Simulation summary

Formula	Symmetry	Case	Functional	Remark	Result
ordered PdSe1.5S0.5	Pc	-	DFT-LDA	doubtful	density of states within about 0.4 eV of the Fermi energy 0.257 states/eV per atom
hafnium dodecaboride (HfB12)	Fm-3m	-	revPBE	-	density of states within about 0.4 eV of the Fermi energy 0.097 states/eV per atom
Ni5Ba2Ge4	C2/m	biaxially strained by -0.8% in the (010) plane	DFT (r2SCAN)	-	density of states within about 0.4 eV of the Fermi energy 0.556 states/eV per atom; strain-induced change in total energy 1.277 meV/atom; half-trace of the in-plane stress tensor (compression negative) -1.304 GPa
TiTaNiAl9	Fmm2	on the lattice of TiTaNbAl9	revTPSS	-	density of states within about 0.4 eV of the Fermi energy 0.499 states/eV per atom
Ni4YB	P6/mmm	+3% uniaxial deformation along [11-20], cell otherwise fixed	DFT (r2SCAN)	-	density of states within about 0.4 eV of the Fermi energy 0.556 states/eV per atom
Cu3Fe3SSe5	P3m1	+1% biaxial strain in the (0001) plane	rev-vdW-DF2	-	density of states within about 0.4 eV of the Fermi energy 0.739 states/eV per atom; spin polarization near EF -24.06 %; maximum atom-resolved spin moment 3.054 μ_B; strain-induced change in total energy 1.511 meV/atom; half-trace of the in-plane stress tensor (compression negative) 1.325 GPa
ordered Ta0.25Nb0.75S2	P2/m	biaxially strained by +0.75% in the (001) plane	GFN1-xTB (tight binding)	doubtful: this method may have relaxed the cell to another structure than the given one	density of states within about 0.4 eV of the Fermi energy 1.165 states/eV per atom; strain-induced change in total energy 1.037 meV/atom; half-trace of the in-plane stress tensor (compression negative) 1.179 GPa
AlB3N3P	Cm	-1.5% uniaxial strain parallel to [001]	PBE+D3(BJ)	-	density of states within about 0.4 eV of the Fermi energy 0.111 states/eV per atom
MnFe2Pd4Ni5	Pmm2	-2% biaxial strain in the (001) plane	DFT (PBEsol)	-	density of states within about 0.4 eV of the Fermi energy 0.835 states/eV per atom; spin polarization near EF -39.34 %; maximum atom-resolved spin moment 3.388 μ_B; strain-induced change in total energy 8.593 meV/atom; half-trace of the in-plane stress tensor (compression negative) -5.969 GPa
VHfSe4	Pc	biaxially strained by +0.75% in the (001) plane	DFT (PBEsol)	-	density of states within about 0.4 eV of the Fermi energy 0.443 states/eV per atom; spin polarization near EF 70.29 %; maximum atom-resolved spin moment 1.334 μ_B; strain-induced change in total energy 0.965 meV/atom; half-trace of the in-plane stress tensor (compression negative) 0.978 GPa
Sb2Se8I	I422	-	DFT (PBEsol)	-	density of states within about 0.4 eV of the Fermi energy 0.428 states/eV per atom
Ni3GeSi2	Pm	-	DFT (PBEsol)	-	density of states within about 0.4 eV of the Fermi energy 0.312 states/eV per atom
Ru2Ir5Co5	P3m1	-0.75% biaxial strain in the (0001) plane	DFT (PBEsol)	-	density of states within about 0.4 eV of the Fermi energy 1.173 states/eV per atom; spin polarization near EF -0.82 %; maximum atom-resolved spin moment 1.598 μ_B; strain-induced change in total energy 2.992 meV/atom; half-trace of the in-plane stress tensor (compression negative) -5.109 GPa
Ga8N5P3	P3m1	-	DFT (PBE)	-	density of states within about 0.4 eV of the Fermi energy 0.274 states/eV per atom
SnPbLa2S6	P2_1/c	-1.2% uniaxial strain parallel to [100]	DFT (PBEsol)	-	density of states within about 0.4 eV of the Fermi energy 0.215 states/eV per atom; strain-induced change in total energy 0.536 meV/atom; uniaxial stress (tension positive) -0.546 GPa
Si7C	C2/m	-	DFT (r2SCAN)	-	density of states within about 0.4 eV of the Fermi energy 0.062 states/eV per atom
Ti8CN3	C222	-	DFT (PBE)	-	density of states within about 0.4 eV of the Fermi energy 0.502 states/eV per atom
Mo3NbSe8	Pmm2	-	DFT-LDA	doubtful	density of states within about 0.4 eV of the Fermi energy 0.276 states/eV per atom
MoHfSe4	P-3m1	-	PBE+D3(BJ)	-	density of states within about 0.4 eV of the Fermi energy 0.192 states/eV per atom
Ti3CoSi8	Pm-3m	on the lattice of CoNi3Si8	WC	-	density of states within about 0.4 eV of the Fermi energy 0.570 states/eV per atom
NbTa5N6	Cm	+3% uniaxial deformation along [100], cell otherwise fixed	DFT (PBEsol)	doubtful	density of states within about 0.4 eV of the Fermi energy 0.120 states/eV per atom
HfMo2N3	P-6m2	+2.4% biaxial strain in the (0001) plane	DFT (PBEsol)	-	density of states within about 0.4 eV of the Fermi energy 0.426 states/eV per atom; strain-induced change in total energy 20.47 meV/atom; half-trace of the in-plane stress tensor (compression negative) 12.78 GPa
Co4NiSi10	R-3m	-	DFT (PBEsol)	-	density of states within about 0.4 eV of the Fermi energy 0.279 states/eV per atom
Zr4Hf3N7	C2/m	-	DFT (PBE)	-	density of states within about 0.4 eV of the Fermi energy 0.324 states/eV per atom